Computed values

With r2SCAN, we obtain for Ge on Cd's site in zinc-blende CdTe in F-43m (net spin 1 μB at charge +1 and 0 μB at charge 0) (remark: such barriers missed their lab check, and real ones can be far lower) a ΔE_b for electron capture, q = +1 (classical, from potential energy curves along the configuration coordinate) of 0.15 eV, a Marcus activation energy for electron capture by the defect in charge state +1 of 0.17 eV, a height of the crossing point above the initial-state minimum in the configuration coordinate diagram, hole capture at q = 0 of 0.10 eV and a non-radiative hole-capture barrier by Marcus theory, starting from charge state 0 of 0.07 eV.
With r2SCAN+rVV10//rev-vdW-DF2, we obtain for solid Fe(C7H3N2)(C5H5) (C7H3N2 has SMILES N#CC1=CC=CC1=C=[N-]) (molecular solid crystallizing in P21/m, primitive cell containing 2 formula units) (remark: the same calculation in rev-vdW-DF2 missed its lab check on differences between like compounds; melting and decomposition are ignored) a base-10 logarithm of the vapor pressure in Pa at 25 °C of -5.2, a base-10 logarithm of the vapor pressure in Pa at 100 °C of -1.0, a base-10 logarithm of the vapor pressure in Pa at 150 °C of 1.0, a base-10 logarithm of the vapor pressure in Pa at 200 °C of 2.5 and a T_sub(P_vap = 1 Torr) of 459 K.
With r2SCAN, we obtain for the recoil ejection of H from the surface of hydroxylated MgO(111), with 13.1 bridging OH per nm² (kick along the outward normal to the H atom, which has 1 H-O bond to the surface and is outermost, 0.91 nm² cell at 0 K) an interatomic distance in the H–O bond to the surface before momentum transfer of 0.96 Å, a net Bader charge of the kicked hydrogen atom prior to recoil of 0.62 e and an average Bader charge on the bonded O neighbours prior to recoil of -1.47 e.
With r2SCAN, we obtain for an O atom (bonded to 1 In and 2 Ga; 3.63 Å from the defect) at interstitial H (charge -1; as a hydroxyl; nearest metals Zn at 2.2 Å, In at 2.4 Å, In at 2.6 Å, In at 2.8 Å and Ga at 3.3 Å) in amorphous oxide with a metal composition of In:Ga:Zn = 2:3:1 (remark: not checked against measurements; a learned potential made the glass; metals trap two of the electrons, and in HSE06 such forms are almost never as stable as charge +1; without the cell's charged background, about 0.2 eV higher per unit of positive charge; with the core hole its sign may differ) a ΔE_B(O 1s, initial state) with respect to the pristine-film O average of 0.28 eV and an initial-state O 1s core-level binding energy shift relative to the same atom in the defect-free structure of 0.26 eV.